At the ωB97M-V/C-PCM//B3LYP-D4 level, the reaction of the OH⁻ anion with Ti(OH)$_2$F–OTi(OH)$_3$ (model compound for TiO$_2$) that cleaves the Ti–O linkage in water (3 additional explicit water molecules, 1 M etchant, hydrolysis) (remark: this method missed its lab check; the change with temperature is unreliable; the metal has fewer neighbors than in many solids, so may react far more easily than its film; the metal may hold too few waters; ωB97M-V's barriers on metals are below measured ones; forms with a further bridge, which can be much lower, were left out) shows a log10 of the reaction rate per bond in 1/s from the Eyring equation at 80 °C with 1 M etchant of 6.8.
At the r2SCAN-D4/SMD//B3LYP-D4 level, H$_3$PO$_4$-mediated water attack that cleaves the Si–O bond of Si(CH$_3$)$_2$(OH)-OSi(OH)$_3$ (a molecular model of a low-κ organosilicate) in aqueous solution (3 added explicit waters, c(etchant) = 1 mol/L, along the associative path) (remark: this method missed its lab check; the change with temperature is unreliable) shows a log10 of the reaction rate per bond in 1/s from the Eyring equation at 80 °C with 1 M etchant of -3.5 and a log10 of the reaction rate per bond in 1/s from the Eyring equation at 160 °C with 1 M etchant of -2.5.
At the ωB97M-V/C-PCM//B3LYP-D4 level, acid hydrolysis of the Si–N bond in the silicon nitride cluster model SiF$_3$-NHSiH$_3$ by H$_3$O⁺ in aqueous solution (3 added explicit waters, c(etchant) = 1 mol/L, along the associative path) (remark: this method missed its lab check; the change with temperature is unreliable; probably too high, as the hydronium must stay beside the bond; ωB97M-V's Si-N barriers are far below those from measured etch rates) shows a log10 of the reaction rate per bond in 1/s from the Eyring equation at 80 °C with 1 M etchant of 0.5 and a log10 of the reaction rate per bond in 1/s from the Eyring equation at 160 °C with 1 M etchant of 0.9.
According to r2SCAN-D4/SMD//B3LYP-D4, the aqueous cleavage of the Si-O bond of Si(OH)2-O in the ring Si(OH)2O(SiH2O)3 (a cluster model of SiO2) by HF (3 added explicit waters, c(etchant) = 1 mol/L, along the associative path) (remark: this method missed its lab check; the change with temperature is unreliable) has a log10 of the reaction rate per bond in 1/s from the Eyring equation at 80 °C with 1 M etchant of 3.9.
According to r2SCAN-D4/SMD//B3LYP-D4, the aqueous cleavage of the Si-Si bond of Si(OH)3-SiH3 (a cluster model of silicon) by HF (2 further explicit waters, etchant at 1 mol/L, associative path) (remark: this method missed its lab check; the change with temperature is unreliable) has a log10 of the reaction rate per bond in 1/s from the Eyring equation at 80 °C with 1 M etchant of 0.0.
At the PBE0-D3(BJ)/SMD//B3LYP-D4 level, the reaction of the HF$_2$⁻ anion with GeF$_3$–SiH$_3$ (model compound for SiGe) that cleaves the Ge–Si linkage in water (3 added explicit waters, c(etchant) = 1 mol/L, along the associative path) (remark: this method missed its lab check; the change with temperature is unreliable; ωB97M-V's barriers for Ge and SiGe are far above those from measured etch rates) shows a log10 of the reaction rate per bond in 1/s from the Eyring equation at 80 °C with 1 M etchant of -8.4.
According to ωB97M-V/C-PCM//B3LYP-D4, the wet-etch step in which H$_3$PO$_4$ in water breaks the Si-O bond of the SiO$_2$ cluster model Si(OH)F$_2$-OSiH$_3$ (3 added explicit waters, c(etchant) = 1 mol/L, along the associative path) (remark: this method missed its lab check; the change with temperature is unreliable) has a log10 of the reaction rate per bond in 1/s from the Eyring equation at 80 °C with 1 M etchant of 3.1 and a log10 of the reaction rate per bond in 1/s from the Eyring equation at 160 °C with 1 M etchant of 3.0.
According to ωB97M-V/C-PCM//B3LYP-D4, the aqueous oxidation of the Si-Si bond of SiF-Si at a corner of a ten-atom cage cut from silicon and capped with H, as on a (111) face (a cluster model of silicon) by H2O2 (extra explicit H2O: 3, etchant: 1 mol/L, reaction type: multistep oxidation) (remark: this method missed its lab check; the change with temperature is unreliable) has a log10 of the reaction rate per bond in 1/s from the Eyring equation at 80 °C with 1 M etchant of -3.1.
At the r2SCAN-D4/SMD//B3LYP-D4 level, the aqueous oxidation of the Si-Si bond of Si(OSiH3)2(SiH3)-SiH3 (a cluster model of silicon under its native oxide) by peracetic acid (extra explicit H2O: 3, etchant: 1 mol/L, reaction type: multistep oxidation) (remark: this method missed its lab check; the change with temperature is unreliable) shows a log10 of the reaction rate per bond in 1/s from the Eyring equation at 80 °C with 1 M etchant of 1.6.
At the ωB97M-V/C-PCM//B3LYP-D4 level, the aqueous cleavage of the Si-O bond of SiF3-OSi(OH)3 (a cluster model of SiO2) by water (helped by HF) (3 further explicit waters, etchant at 1 mol/L, associative path) (remark: this method missed its lab check; the change with temperature is unreliable) shows a log10 of the reaction rate per bond in 1/s from the Eyring equation at 80 °C with 1 M etchant of 2.9.
According to r2SCAN-D4/SMD//B3LYP-D4, the wet-etch reaction in which aqueous HF$_2$⁻ breaks the Si-Si bond of silicon modeled as a Si(OH)$_3$-SiH$_3$ cluster (2 added explicit waters, c(etchant) = 1 mol/L, along the associative path) (remark: this method missed its lab check; the change with temperature is unreliable) has a log10 of the reaction rate per bond in 1/s from the Eyring equation at 80 °C with 1 M etchant of 3.8.
According to ωB97M-V/C-PCM//B3LYP-D4, the aqueous cleavage of the Ge-Ge bond of Ge(GeH3)(SiH3)(OH)-GeH3 (a cluster model of SiGe) by water (3 further explicit waters, in pure water, direct path with no adduct) (remark: this method missed its lab check; the change with temperature is unreliable; ωB97M-V's barriers for Ge and SiGe are far above those from measured etch rates) has a log10 k (Eyring, per bond, k in s⁻¹, 80 °C, pure water) of -10.5 and a log10 k (Eyring, per bond, k in s⁻¹, 160 °C, pure water) of -7.6.